Simulation summary

Formula, Symmetry, Case, Functional, Remark, Result
"unsupported 2-cation-layer slab model of the (11-20) surface of α-Al2O3 (corundum, R-3c)", -, "4.8 x 4.8 x 13.0 Å reference cell for hkl, uncovered surfaces", HSE06 on r2SCAN+rVV10 geometries, this method missed its lab check; it may have no barrier to the lower form; only metastable; the k-mesh can miss a band edge, IE from the bulk valence band edge (two-face mean) 9.17 eV
C, "Fd-3m, no. 227", Ba_C defect, HSE06, -, "nearest-neighbour Ba–C distance, charge state +2 2.07 Å; distance of the Ba atom from the lattice site, charge +2 0.06 Å; nearest-neighbour Ba–C distance, charge state +1 1.92 Å; distance of the Ba atom from the lattice site, charge +1 0.29 Å; nearest-neighbour Ba–C distance, charge state 0 1.91 Å; distance of the Ba atom from the lattice site, charge 0 0.33 Å"
PtAl2, "Fm-3m, no. 225", "Cl_i defect, another low-energy configuration, Cl with 2 Al and 2 Pt neighbors and 1.57 Å from the closest Al site of the perfect crystal, host Al pushed off-site", r2SCAN, -, net Bader charge of chlorine -0.85 e; Bader atomic volume of chlorine 19.4 Å³
InGaZnO4 quenched into the amorphous state at 3 K ps⁻¹, -, "O atom (bonded to 2 Ga and 1 Zn; 2.99 Å from the defect) at an O vacancy (charge +2; the missing O was bonded to 1 In, 1 Ga and 2 Zn; nearest metals Zn at 2.2 Å, In at 2.5 Å, Ga at 2.7 Å, Zn at 3.0 Å and In at 3.5 Å)", r2SCAN, such values missed their lab check; a learned potential made the glass; includes a lasting rearrangement of the glass, nuclear quadrupole coupling constant C_Q of ¹⁷O 4.38 MHz; quadrupolar asymmetry parameter ηQ 0.69
Si(001)-(2×1) surface terminated with hydrogen except at the reaction site, -, "band of the bend of SiH bonded to Ge and two Si (2 modes per cell) at the reacting site after the step GeH4(g) → GeH3* + H* (at the two atoms of one dimer (bare Si and bare Ge)), 2.4 nm² supercell", rev-vdW-DF2, the product may have lower forms, intensity-weighted mean harmonic frequency 593 cm⁻¹
polar orthorhombic (Pca21) Hf0.5Zr0.5O2 with Co on 3.12% of the cation sites and compensating vacancies on 1.56% of the O sites, -, "stress-free, one quasi-random Zr16Hf15CoO63 cell, uniform polarization reversal with oxygen crossing the cation planes, through Pbcm", HSE06 on r2SCAN+rVV10 geometries, not checked against measurements, ferroelectric switching energy barrier 172.2 meV per formula unit
hydroxylated (-111) face of monoclinic-phase HfO2 bearing 2.3 terminal and 2.3 bridging OH groups per square nanometer, -, "C atom (bonded to 3 C and Ru; one of 2 alike) of intact adsorbed tricarbonyl(2,3-dimethylbutadiene)ruthenium, at a coverage of 0.76/nm²", PBEsol ΔSCF on r2SCAN+rVV10 geometries, not checked against measurements, core-level C 1s binding-energy shift (relative to C bonded to 3 C and Ru in gaseous Ru(dmbd)(CO)3) -0.20 eV
freestanding 1T-ZrSe2 monolayer with one O adatom, -, -, HSE06, "the same atoms are lower as another defect; such sites, shapes and spins missed their lab check", net spin magnetic moment (q = +2) 0.0 Bohr magnetons; nearest-neighbour O–Se distance in charge state +2 1.97 Å; Bader charge of O for the defect in charge state +2 -1.16 e; nearest-neighbour O–Se distance in charge state 0 1.66 Å; out-of-plane height of O above the monolayer's outer atomic plane in the 0 charge state 1.58 Å; Bader charge of O for the defect in charge state 0 -0.96 e
a free-standing (201) film of 3 cation layers cut from antipolar orthorhombic (Pbca) Hf0.5Zr0.5O2, -, "indexed on a 10.0 × 5.2 × 5.1 Å cell, Hf and Zr in alternate planes, bare", r2SCAN+rVV10, "not checked against measurements; the film left that phase as it relaxed, and what it became depends on the search", "surface excess stress per side of the slab, parallel to the 5.24 Å cell axis (negative if compressive) -1.25 N/m; excess in-plane normal force per unit width per face perpendicular to the 5.24 Å cell edge (positive in tension) 6.33 N/m; magnitude of the excess shear stress per face along the 5.24 Å cell edge 0.59 N/m"
non-crystalline In–Ga–Zn oxide with [In]:[Ga]:[Zn] = 4:2:3, -, "Zn atom (neighbours O at 1.93, 2.03, 2.31 and 2.31 Å; H at 1.61 Å; nearest metal In at 3.16 Å; 1.61 Å from the defect) at an O vacancy holding one H (charge -1; as H on metal; the missing O was bonded to 3 In and 1 Zn; nearest metals In at 1.9 Å, In at 2.2 Å, In at 2.2 Å, In at 2.4 Å and Zn at 2.9 Å)", r2SCAN, "not checked against measurements; a learned potential made the glass; it may ionize in a larger cell; metals trap two of the electrons, and in HSE06 such forms are almost never as stable as charge +1; without the cell's charged background, about 0.2 eV higher per unit of positive charge; with the core hole its sign may differ", "initial-state Zn 1s core-level binding energy shift relative to the Zn average in the defect-free film 0.05 eV; Zn 1s binding energy shift without final-state effects, relative to the same atom in the absence of the defect 0.16 eV"
methyl-functionalized amorphous SiO2 (model of SiOCH) with 2.8 Si-CH3/nm² and 1.4 OH/nm², -, "reaction O-H* + RuCp2 → O-Ru(C5H5)* + CpH (RuCp2 = bis(cyclopentadienyl)ruthenium) at a full inhibitor layer of bis(dimethylamino)dimethylsilane (bound by SiMe2(NMe2)2 + H* → SiC4H12N* + C2H7N; 0.7 per nm²), 1.45 nm² surface unit cell", r2SCAN+rVV10, one patch of a glass that a learned potential made; the slab may have a lower form, "reacting H-C distance at the transition state 1.34 Å; reacting Ru-O distance at the transition state 2.12 Å; reacting O-H distance at the transition state 1.27 Å; reacting Ru-C distance at the transition state, shortest of 5 2.17 Å; longest of the 5 reacting Ru–C distances at the transition state 3.07 Å"
MgO, "Fm-3m, no. 225", C_Mg defect, HSE06, -, FWHM at room temperature of the luminescence from electron capture by a centre of charge +2 1.08 eV
amorphous indium zinc oxide with an atomic In:Zn ratio of 1:1, -, "O atom (bonded to 4 In; 2.70 Å from the defect) at interstitial H (charge -1; as a hydroxyl; nearest metals Zn at 2.5 Å, In at 2.6 Å, In at 2.7 Å, Zn at 2.8 Å and In at 2.8 Å)", r2SCAN, "such values missed their lab check; a learned potential made the glass; it may ionize in a larger cell; metals trap two of the electrons, and in HSE06 such forms are almost never as stable as charge +1; includes a lasting rearrangement of the glass", nuclear quadrupole coupling constant C_Q of ¹⁷O -2.96 MHz; quadrupolar asymmetry parameter ηQ 0.49
sinoite (Si2N2O), -, "Mn_Si defect, lowest-energy configuration for each charge state", HSE06, the supercell may bias an open shell's anisotropy; not checked against measurements, "∂E^f/∂ε_biax, (001) plane, tensile ε > 0, q = -2, EF = VBM -262 meV/%; strain sensitivity of the charged-state formation energy at the VBM, q = -2, uniaxial tensile stress along [100], signed per unit tensile strain -147 meV/%"
surface reaction C2H2_ads → CHC_ads + H_ads on single-crystal Ir(211), -, -, harmonic transition-state theory on r2SCAN+rVV10//rev-vdW-DF2, the same calculation in rev-vdW-DF2 missed its lab check on barriers, "200 °C forward rate constant, log10(k/s⁻¹) 9.4; 300 °C forward rate constant, log10(k/s⁻¹) 10.1; 400 °C forward rate constant, log10(k/s⁻¹) 10.6; log10 of the reverse rate coefficient in s⁻¹ per surface site at 300 °C, for unit coverages of the reacting species 5.0; log10 γ at 300 °C, γ = reaction probability per gas-surface collision 0.0"
gas-phase protolysis Cu(Me-amd) + HI → CuI + HMe-amd, -, "HMe-amd: N,N'-dimethylacetamidine, Me-amd: N,N'-dimethylacetamidinate", r2SCAN-D4//ωB97X-D3(BJ), the same calculation in ωB97M-V missed its lab check on transition metals' reaction enthalpies, enthalpy of reaction at 298 K -109.6 kJ mol⁻¹
4H-SiC, "P6_3mc, no. 186", "V_C–P_Si pair, 4H polytype, charge 0, spin 1/2, on the quasi-cubic site of C and the quasi-cubic site of Si, about Cs symmetry, nucleus: C with 4 Si at 1.88 to 1.91 Å, 4.76 Å from the atom with the most spin, mean of 2 alike", r2SCAN on HSE06 geometries, in a test radical the isotropic part was over 25% off the all-electron value, carbon-13 contact hyperfine coupling 38.6 MHz; ¹³C anisotropic hyperfine parameter b (A∥ = a + 2b) 4.26 MHz
inward migration of atomic nitrogen at the (110) surface of tantalum, -, "N areal density 1.6 nm⁻², initial state: most stable surface site, final state: most stable subsurface site no deeper than 2.15 Å", rev-vdW-DF2 + harmonic transition-state theory, -, log10 of the rate coefficient in 1/s at 200 °C -2.2; log10 of the rate coefficient in 1/s at 300 °C 0.4; log10 of the rate coefficient in 1/s at 400 °C 2.3
"W (110), bare", -, "reaction [CH2O]* + HfCp(NMe2)3 → NMe2* + [CH2O]Hf(C5H5)(NMe2)2* (HfCp(NMe2)3 = (cyclopentadienyl)tris(dimethylamido)hafnium) at a full inhibitor layer of trimethoxy(propyl)silane (bound by Si(nPr)(OMe)3 → SiC5H13O2* + CH2O* + ½ H2; 2.0 per nm²), 1.48 nm² surface unit cell", rev-vdW-DF2//r2SCAN+rVV10, "not checked against measurements; from a constrained structure, not a true saddle", "energy of the transition state with respect to the separated reactants 2.32 eV; ETS − EIS, with the adsorbed state as initial state (IS) 3.14 eV"
amorphous indium gallium oxide with an atomic In:Ga ratio of 1:2, -, "O atom (bonded to 1 In and 3 Ga; 3.66 Å from the defect) at interstitial H (charge +1; as a hydroxyl; nearest metals Ga at 2.5 Å, Ga at 2.6 Å, In at 2.7 Å, Ga at 2.7 Å and In at 2.9 Å)", r2SCAN, such values missed their lab check; a learned potential made the glass; includes a lasting rearrangement of the glass, nuclear quadrupole coupling constant C_Q of ¹⁷O 4.00 MHz; quadrupolar asymmetry parameter ηQ 0.76
"(La_Hf, V_O) defect pair at the 180° domain wall parallel to (010) in the polar orthorhombic Pca2₁ phase of Hf0.5Zr0.5O2", -, "for a complex in the +1 charge state at (0, 0, 0) and (0.25, -0.25, -0.25) of the nonpolar parent cell, one per 53 Å² of wall, 3-fold oxygen site, cation layers alternating along c, tetragonal distortion inverted, polar layers in registry, Pbca-like wall advancing as O moves through the cation plane", r2SCAN on r2SCAN+rVV10 geometries, not checked against measurements, Eb of the pristine domain wall (same wall area) 0.774 eV
the gas-phase dissociation TiCl2(NMe2)2⁻ → TiCl(NMe2)2⁻ + Cl, -, -, ωB97M-V//ωB97X-D3(BJ), not checked against measurements; a ground state's spin is unsure, reaction energy for dissociation at 0 K 5.39 eV
gaseous GaMe(PH3), -, name: methyl(phosphine)gallium, B2GP-PLYP-D3(BJ)//ωB97X-D3(BJ), not checked against measurements; a structure keeps a stray imaginary mode; more diffuse functions might bind the anion more; the ion is at best metastable, adiabatic electron affinity EA_ad -0.09 eV; anion vertical detachment energy 0.09 eV
a-Si3N4 slab terminated by NH2 (4.3 nm⁻²) and NH (4.3 nm⁻²), -, "reaction [C8H17O3P]H* + MoCl5 → [C8H17O3P]MoCl4* + HCl at a full inhibitor layer of octylphosphonic acid (bound by OctPO3H2 + NH2* → PC8H18O3* + NH3; 4.3 per nm²), 1.16 nm² surface unit cell", rev-vdW-DF2//r2SCAN+rVV10, "not checked against measurements; from a constrained structure, not a true saddle; its edge-sharing tetrahedra may be unusually reactive; one patch of a glass that a learned potential made; the products lie above the transition state; the slab has a lower form", energy of the transition state with respect to the separated reactants 2.03 eV